Measurements on K2PdP2 (Cmcm) find a density of 3.142 g/cm³ (K2PdAs2 type, X-ray). hybrid DFT (HSE06) predicts that K2PdP2 (Cmcm, orthorhombic) has a computed least direct gap of 2.04 eV and a density of 3.06 g/cm³. r2SCAN+U predicts that La2CoVO6 (P2_1/c, monoclinic) has a largest atomic moment of 2.58 μB, a magnetisation of 0.00 T and a lead of parallel spins over the best other order of -1 meV per magnetic atom. hybrid DFT (HSE06) predicts that PtTeCl2 (C2/m, monoclinic) has a computed band gap of 2.42 eV. DFT-PBE predicts that Sm2NbN3 (P-3m1) has a volume of 13.9 Å³ per atom.